First-principles data

| Compound | Theory | Remark | Result |
|---|---|---|---|
| Hf_W–H_ad complex in free-standing monolayer 2H-WSe2 | rev-vdW-DF2 | the same atoms are lower as another defect; not checked against measurements | formation energy when neutral (from hcp Hf, H2 gas and bcc W) -0.27 eV |
| N on Se's site in free-standing monolayer GeSe (puckered) | HSE06 | not checked against measurements | neutral defect formation energy referenced to N2 gas and solid Se 2.17 eV |
| Re_Mo defect in freestanding single-layer 2H-MoS2 at +4% biaxial strain | HSE06 | depends on the cell's size; a hybrid suits the metal reservoir poorly; a lower bound, as the guest's own compounds aren't counted; not checked against measurements | neutral-state formation energy at Mo-rich chemical potentials, with hexagonal close-packed rhenium as the Re source 1.59 eV; neutral-state formation energy at S-rich chemical potentials, with hexagonal close-packed rhenium as the Re source -1.18 eV |
| Ta substituting for Zr in free-standing monolayer 1T-ZrSe2 | r²SCAN+rVV10 | a lower bound, as the guest's own compounds aren't counted; not checked against measurements | defect formation energy in the neutral charge state, Zr-rich limit, bulk bcc Ta as the Ta reservoir 2.38 eV; defect formation energy in the neutral charge state, Se-rich limit, bulk bcc Ta as the Ta reservoir -2.11 eV |
| an adatom of F on free-standing monolayer arsenene (buckled honeycomb) | HSE06 | not checked against measurements | E_form (neutral, from F2 gas) -1.60 eV |
| freestanding monolayer h-BN with Cr substituted at the B site | HSE06 | depends on the cell's size; a hybrid suits the metal reservoir poorly; a lower bound, as the guest's own compounds aren't counted; not checked against measurements | defect formation energy in the neutral charge state, B-rich limit, bulk bcc Cr as the Cr reservoir 4.58 eV; defect formation energy in the neutral charge state, N-rich limit, bulk bcc Cr as the Cr reservoir 1.91 eV |
| Janus 2H MoSSe monolayer (no substrate) with substitutional Se_S | HSE06 | not checked against measurements | neutral-defect formation energy with μ_Se from solid Se and μ_S from α-S 0.24 eV |
| P replacing one S atom in isolated 1L puckered SnS | rev-vdW-DF2 | a lower bound, as the guest's own compounds aren't counted; not checked against measurements | formation energy of the neutral defect under Sn-rich conditions, with P from black P 1.05 eV; formation energy of the neutral defect under S-rich conditions, with P from black P 1.89 eV |